Calculated properties

1. monoclinic MgGa2Se3Te (C2, no. 5): PET-OMat-S (machine-learned potential) Hill-averaged shear modulus GH 17.96 GPa, E_VRH 45.06 GPa, Γ-point frequency of the computational cell's topmost phonon branch 279.2 cm-1, relative energy vs. the P1 ordering with 50% heteroatomic pairs 7.140 meV per atom, νH 0.254, longitudinal wave velocity of the polycrystalline aggregate 3.498 km s⁻¹
2. monoclinic LiH3NBr (P2_1, no. 4): OFR2 calculated energy band gap 4.74 eV